Y4TiSb5 (I4/m)
functional: MACE-MPA-0 (machine-learned potential)
formation energy per atom: -0.95 eV per atom

Mn6Te5S (R32, rhombohedral)
functional: MS1
remark: not the ground state; doubtful: it relaxed to a cell whose proportions differ from the given one's by over 8%
formation energy per atom: -0.35 eV per atom

CaPd2Sn2 (I4/mmm)
functional: r2SCAN meta-GGA
remark: doubtful: it includes the strain energy of another functional's geometry
formation energy per atom: -0.66 eV per atom

ZnHg4S4Se (R3m, rhombohedral)
functional: DFT (PBEsol)
formation energy per atom: -0.28 eV per atom

W3ReO12 (I4mm)
functional: SCAN
remark: doubtful: it includes the strain energy of another functional's geometry
formation energy per atom: -2.08 eV per atom

Ba4YAsO8 (Cmmm)
functional: HSE06 hybrid DFT
formation energy per atom: -2.71 eV per atom

LaBi (Fm-3m)
functional: r2SCAN meta-GGA
formation energy per atom: -1.32 eV per atom
lab value: formation enthalpy = -53 kcal/mol (NaCl type)

Sc6O (P-31m, trigonal)
functional: SevenNet-l3i5 (machine-learned potential)
formation energy per atom: -0.96 eV per atom

Pt2AuSn4 (R-3m)
functional: r2SCAN meta-GGA
formation energy per atom: -0.42 eV per atom

C4H6O4 (P21/c, monoclinic)
functional: vdW-DF2
formation energy per atom: -0.66 eV per atom

AlAg3F8 (C222, orthorhombic)
functional: DFT (PBEsol)
formation energy per atom: -1.85 eV per atom

PbZr3C (Cmcm, orthorhombic)
functional: TM
remark: doubtful: it includes the strain energy of another functional's geometry
formation energy per atom: -0.67 eV per atom

Ni5Pt4Co2Fe2 (Cm, monoclinic)
functional: r2SCAN meta-GGA
formation energy per atom: -0.13 eV per atom

Pt3Nb5 (P-4m2, tetragonal)
functional: PET-MAD-S 1.6 (machine-learned potential)
formation energy per atom: -0.50 eV per atom

MnCu4Si2S7 (C2, monoclinic)
functional: DFT-LDA
remark: doubtful: it includes the strain energy of another functional's geometry
formation energy per atom: -0.52 eV per atom

SbAuF6 (R-3, rhombohedral)
functional: DFT (PBEsol)
formation energy per atom: -1.76 eV per atom

C2H4N2Se2 (P21/c, monoclinic)
functional: HSE06+D3(BJ)
remark: doubtful: it includes the strain energy of another functional's geometry
formation energy per atom: 0.13 eV per atom

MoMnBa2O6 (P4/mmm, tetragonal)
functional: HSE06 hybrid DFT
formation energy per atom: -2.43 eV per atom

SnAg4Mn (R3m, rhombohedral)
functional: r2SCAN meta-GGA
formation energy per atom: 0.15 eV per atom

Ge7S5Se2 (C2/m, monoclinic)
functional: DFT (PBEsol)
formation energy per atom: -0.27 eV per atom

ZnCa3O (Pm-3m, cubic)
functional: AM05
formation energy per atom: -1.23 eV per atom

Zn2Rh4TiMg (P4/mmm, tetragonal)
functional: DFT-LDA
formation energy per atom: -0.62 eV per atom

GaCdPSe (R3m, rhombohedral)
functional: r2SCAN meta-GGA
formation energy per atom: -0.55 eV per atom

In3S4 (P-43m, cubic)
functional: HSE06 hybrid DFT
formation energy per atom: -0.53 eV per atom

CuAuBr6 (R-3, rhombohedral)
functional: SevenNet-l3i5 (machine-learned potential)
formation energy per atom: -0.18 eV per atom

PbGeP2 (I-42d, tetragonal)
functional: r²SCAN-L
formation energy per atom: 0.06 eV per atom

NiPtPdSi3 (Pmm2, orthorhombic)
functional: DFT (PBEsol)
formation energy per atom: -0.39 eV per atom

Al4Hf5 (P63/mcm, hexagonal)
functional: r²SCAN+D3(BJ)-ATM
formation energy per atom: -0.37 eV per atom

PtTaS2Se2 (Pm, monoclinic)
functional: r²SCAN+D3(BJ)
remark: doubtful: it includes the strain energy of another functional's geometry
formation energy per atom: -0.69 eV per atom

Al5NiPdSr (Imm2, orthorhombic)
functional: r²SCAN+rVV10
formation energy per atom: -0.57 eV per atom

Rb2Cs4SbP (P-6m2, hexagonal)
functional: PET-MAD-S 1.6 (machine-learned potential)
formation energy per atom: -0.41 eV per atom

NaLaZr2O6 (R3)
functional: r2SCAN meta-GGA
formation energy per atom: -3.47 eV per atom